{"formula": "reaction Al(acac)Cl* → AlCl* + acac* on Al/Cu-terminated η2-CuAl(001) (axes b < c < a)", "case": "acac: acetylacetonate", "xc": "harmonic transition-state theory on RPBE//rev-vdW-DF2", "log10 of the forward rate constant in s⁻¹ (200 °C)": 2.1, "log10 of the forward rate constant in s⁻¹ (300 °C)": 4.5, "log10 of the forward rate constant in s⁻¹ (400 °C)": 6.1, "log10 of the backward rate constant in s⁻¹ (300 °C, per site at unit coverages)": 9.4}
{"formula": "reaction Hf(MeCp)N* → Hf(MeCp)* + N* on Hf/N-terminated HfN(100)", "xc": "harmonic transition-state theory on rev-vdW-DF2", "remark": "this method missed its lab check on barriers; the saddle has no imaginary mode on a rigid slab", "log10 of the forward rate constant in s⁻¹ (200 °C)": -16.1, "log10 of the forward rate constant in s⁻¹ (300 °C)": -11.1, "log10 of the forward rate constant in s⁻¹ (400 °C)": -7.6, "log10 of the backward rate constant in s⁻¹ (300 °C, per site at unit coverages)": 10.9}
{"formula": "Ni(N,N,N',N'-tetramethylethylenediamine)Cl2* + Al(CH3)2* → Ni(N,N,N',N'-tetramethylethylenediamine)Cl* + Al(CH3)2Cl* on Al-terminated NiAl(100)", "case": "tmeda: tetramethylethylenediamine", "xc": "harmonic transition-state theory on RPBE//rev-vdW-DF2", "remark": "the barrier may be far too high, as the path may not begin at the reactant's lowest pose; only an estimate, as no saddle converged", "log10 of the forward rate constant in s⁻¹ (200 °C, per site at unit coverages)": 6.3, "log10 of the forward rate constant in s⁻¹ (300 °C, per site at unit coverages)": 7.5, "log10 of the forward rate constant in s⁻¹ (400 °C, per site at unit coverages)": 8.3, "log10 of the backward rate constant in s⁻¹ (300 °C, per site at unit coverages)": 6.5}
{"formula": "the reaction CH3CH2OH* → CH2CH2OH* + H* on Ir(111) precovered with 3.1 acac per nm²", "case": "1.61 nm² cell, acac: acetylacetonate", "xc": "harmonic transition-state theory on rev-vdW-DF2", "remark": "this method missed its lab check on clean surfaces' barriers; the layer has a lower arrangement that the search missed; the layer rearranges into a higher form than its reference, and a lower one may exist; the search may have missed a lower arrangement of the layer", "log10 of the forward rate constant in s⁻¹ (200 °C)": 1.6, "log10 of the forward rate constant in s⁻¹ (300 °C)": 3.4, "log10 of the forward rate constant in s⁻¹ (400 °C)": 4.7, "log10 of the reaction probability per collision from the gas (300 °C, if the layer doesn't block it)": -10.9}
{"formula": "reaction Ti(CH3)2Cp2* → Ti(CH3)Cp2* + CH3* on Si/Ti-terminated Ti5Si3(0001)", "xc": "harmonic transition-state theory on r2SCAN+rVV10//rev-vdW-DF2", "remark": "the same calculation in rev-vdW-DF2 missed its lab check on barriers; run without spin, with rev-vdW-DF2's change with spin added; the program warned about an electronic state", "log10 of the forward rate constant in s⁻¹ (200 °C)": 3.0, "log10 of the forward rate constant in s⁻¹ (300 °C)": 4.6, "log10 of the forward rate constant in s⁻¹ (400 °C)": 5.7, "log10 of the reaction probability per collision from the gas (300 °C)": 0.0}
{"formula": "HCOOH* to HCO* + OH* conversion on a chd-precovered Ru(0001) surface (1.3 chd per nm²)", "case": "1.59 nm² cell, chd: 1,3-cyclohexadiene", "xc": "harmonic transition-state theory on optB88-vdW//rev-vdW-DF2", "remark": "the same calculation in rev-vdW-DF2 missed its lab check on clean surfaces' barriers; the search may have missed a lower arrangement of the layer", "log10 of the forward rate constant in s⁻¹ (200 °C)": 10.9, "log10 of the forward rate constant in s⁻¹ (300 °C)": 11.1, "log10 of the forward rate constant in s⁻¹ (400 °C)": 11.3}
{"formula": "chlorine loss from adsorbed SiCl3F (SiCl3F* → SiCl2F* + Cl*) on the Si/Ti-terminated C54-TiSi2(131) slab with bulk axes a < b < c", "xc": "harmonic transition-state theory on r2SCAN+rVV10//rev-vdW-DF2", "remark": "the same calculation in rev-vdW-DF2 missed its lab check on barriers", "log10 of the forward rate constant in s⁻¹ (200 °C)": 9.5, "log10 of the forward rate constant in s⁻¹ (300 °C)": 10.0, "log10 of the forward rate constant in s⁻¹ (400 °C)": 10.4, "log10 of the backward rate constant in s⁻¹ (300 °C, per site at unit coverages)": -10.7, "log10 of the reaction probability per collision from the gas (300 °C)": -0.2}
{"formula": "Pt(111): cyclo[CCHCH2CH2CHCHCH2CH]* → cyclo[CCH2CH2CHCCHCH2CH]* + H*", "xc": "harmonic transition-state theory on rev-vdW-DF2", "remark": "this method missed its lab check on barriers", "log10 of the forward rate constant in s⁻¹ (200 °C)": 9.1, "log10 of the forward rate constant in s⁻¹ (300 °C)": 9.7, "log10 of the forward rate constant in s⁻¹ (400 °C)": 10.2, "log10 of the backward rate constant in s⁻¹ (300 °C, per site at unit coverages)": 5.9}